Compound	Symmetry	Case	Functional	Largest on-site spin moment [μ_B]	Elastic strain energy [meV/atom]	Average in-plane normal stress (+ tensile, − compressive) [GPa]
mercury manganese sulfide HgMnS2	Cm, monoclinic	-0.8% equibiaxial strain in (001)	DFT (PBE)	4.146	0.857	-0.634